Crystal	Symmetry	System	Method	Remark	Result
TaNb2Au	Cmmm	(001) surface	the study of adsorption in HSE06 (starting from r²SCAN's structures)	-	H adsorption energy (HSE06) -0.72 eV; CH3 adsorption energy (HSE06) 1.25 eV; HSE06 adsorption energy of H relative to that of CH3 -1.97 eV
Al4ZnNi2La	Immm	(100) facet, no spin	r²SCAN	-	work function 4.12 eV
rock-salt BiSm	-	-	r²SCAN+rVV10	-	D_calc 9.16 g/cm³; energy relative to the most stable decomposition products -248 meV per atom; total DOS at the Fermi energy 0.12 per eV per atom
CuLiO	I4/mmm	-	r²SCAN	-	D_calc 4.26 g/cm³; atomization energy per atom 4.07 eV/atom
Li2KSbS4	I-42m	(101) facet	r²SCAN+rVV10	about 1.4 eV more on a face of like energy	electron affinity (semilocal DFT) 2.73 eV; VBM depth below vacuum (semi-local functional) 5.24 eV
Dy5Hg2Bi	I4/mcm	-	r²SCAN	-	V/N 27.8 Å3/atom
Al3YN4	Cm	-	LDA	-	calculated smallest direct gap 3.19 eV
orthorhombic BaGeO3	-	-	r²SCAN (on a learned potential's structures, which DFT didn't relax again where its forces were small, with any size correction from that potential's own relaxations)	-	lowest energy barrier for long-range migration of interstitial Cu 0.34 eV
tri-α-PbO2-type Ta2ZnO6	-	-	HSE06	-	formation enthalpy -2.64 eV/atom
CdZr3N	Pm-3m	-	r²SCAN	-	V/N 18.2 Å3/atom
Ti7Ga2O6	C2/m	(40-1) facet	r²SCAN	on (40−1), with the saddle 0.43 eV below the gas	kinetic barrier to dissociative adsorption of H2 gas with the r2SCAN meta-GGA 0 eV
W13Ta3	Amm2	(001) facet	r²SCAN	-	surface energy 3.40 J m-2